Computed values

B2 HfRu in Pm-3m; PBE; density of states within about 0.2 eV of the Fermi level: 0.231 states/eV per atom; mean Fermi velocity: 6.962 10⁵ m/s
GaSe, neutral Se monovacancy (VSe) in a sheet, 36-atom supercell; r2SCAN; ionization energy: 5.76 eV
BiSeCl in Pnma, no. 62, (010) facet, slab thickness = 6.2 Å; PBEsol+D3(BJ) (remark: doubtful: it includes the strain energy of another functional's geometry); surface energy: 0.63 J/m²
Ni₂LaSi₂ in I4/mmm, no. 139; PBEsol; density of states within about 0.2 eV of the Fermi level: 0.753 states/eV per atom
ScLa₃ in Imm2, no. 44, (100) facet, slab thickness = 5.4 Å; AM05; density of states within about 0.2 eV of the Fermi level: 1.750 states/eV per atom
GeSi₂ in P3m1, no. 156, Bi incorporated on the Ge sublattice (BiGe) (site 1 of 4), 1 out of 12; PW91; calculated widest gap near the Fermi level: 0.418 eV; calculated gap between filled and empty levels: 0.000 eV
Ge₃N₄ in I4̄3d, no. 220, C incorporated on the N sublattice (CN), 1 out of 16; PBE; lattice constant a: 6.922 Å; mean distance from the doped site to its 3 nearest neighbours: 1.926 Å; change in volume per atom: 1.074 %
Cd₂ZnMg₃Te₆ in P31m, no. 157; PBEsol+D3 (remark: doubtful: it includes the strain energy of another functional's geometry); energy of mixing from MgZnTe2 and MgCdTe2 in the P3m1 structure: -4.089 meV/atom
PtVSi in P63/mmc, (10-10) surface, 3.6 Å film; MACE-MPA-0 (machine-learned potential); surface energy: 1.58 J/m²
GaAgNBr in R3m, no. 160, (112̄0) facet, slab thickness = 10.0 Å; PBE0+D3(BJ)-ATM; calculated smallest direct gap: 2.281 eV
TaZrCN in R3m, no. 160; PBE; lattice constant a: 3.207 Å; lattice constant c: 15.82 Å; density: 10.54 g/cm³; mean distance to the nearest neighbour: 2.239 Å; shortest distance between two atoms: 2.201 Å
TaMgN₂, (110) surface slab, parent-cubic {100} orientation, thickness of about 9 Å, with replacement of the outermost magnesium by zinc; WC; calculated band gap: 0.00 eV
Al₂InAs₃ in Imm2, no. 44, (010) facet, slab thickness = 6.2 Å; PBE; surface energy: 0.72 J/m²
Ca4P2O in I4/mmm, (100) surface, 11.1 Å film; PBEsol; ionization energy: 2.92 eV
Hf2TiC3 in I4/mmm; PBEsol; lattice constant a: 3.200 Å; lattice constant c: 13.51 Å
YAuCu4 in F-43m, Sc substituting for Y, 1 in 4; PET-OMat-S (machine-learned potential); substitution energy: 0.16 eV
Si₅C in P6̄m2, no. 187; PBEsol; density of states within about 0.4 eV of the Fermi level: 0.164 states/eV per atom
WMoAl10 in P312, neutral Al vacancy (site 2 of 5), 36-atom cell; r2SCAN; mean outward shift of the defect site's first shell of neighbours: -0.037 Å; largest shift of a host atom: 0.129 Å
ordered Ge₀.₅SiSn₀.₅C in P3m1, no. 156, neutral Si on the Sn site (SiSn) (site 2 of 2), 36-atom supercell; r2SCAN; density of states within about 0.4 eV of the Fermi level: 0.101 states/eV per atom
PdNi₃Ge₂Si₂ in Pm, no. 6; RPBE; volume: 14.1 Å³ per atom
LaYP2O8 in I-4m2, neutral P vacancy (site 1 of 2), 36-atom cell, from the pure elements; MACE-MPA-0 (machine-learned potential); formation energy: 12.00 eV
ordered Al₀.₂₅Ga₀.₇₅Sb in P4̄3m, no. 215, Sn incorporated on the Ga sublattice (SnGa), 1 out of 12; r2SCAN; lattice constant a: 6.195 Å; mean distance from the doped site to its 4 nearest neighbours: 2.853 Å; change in volume per atom: 2.316 %
TcReAg₂O₈ in I4̄, no. 82, neutral O monovacancy (VO) (next to 1 Tc), 24-atom supercell; r2SCAN; mean outward shift of the defect site's first shell of neighbours: -0.021 Å; largest shift of a host atom: 1.423 Å
Pt₃Se₄S₂ in R3, no. 146, freestanding sheet, 2-layer; r2SCAN+D3(BJ)-ATM (remark: doubtful); electron affinity: 4.29 eV
WReS₄ in Pm, no. 6; PBE; density of states within about 0.2 eV of the Fermi level: 0.440 states/eV per atom
Ag, (001) facet, slab thickness = 12.2 Å; PBEsol; density of states within about 0.2 eV of the Fermi level: 0.287 states/eV per atom
ZnGeN₂ in R3m, no. 160; PBE; lattice constant a: 3.221 Å; lattice constant c: 15.97 Å
Ba₄F₄ICl₃ in I4mm, no. 107; PBEsol; formation energy: -3.22 eV per atom
MgSbSe₃ in R3̄, no. 148, freestanding sheet, 1-layer slab; PBE+D3; calculated band gap: 1.08 eV
ordered SnSe₁.₅S₀.₅, freestanding sheet; HSE06; calculated band gap: 1.54 eV
α-Ta₂C, neutral Ta monovacancy (VTa), C-rich chemical potentials, 27 atoms per supercell, biaxial ε_∥ = -1.5% in (0001); r2SCAN (remark: doubtful: it includes the strain energy of another functional's geometry); formation energy: 4.01 eV
Cd2AsI in R3m; PET-OMat-S (machine-learned potential); elastic constant C44: 2.61 GPa; Poisson's ratio (Hill average): 0.318; longitudinal speed of sound in a polycrystal: 2.310 km/s; transverse speed of sound in a polycrystal: 1.193 km/s; elastic Debye temperature: 120.7 K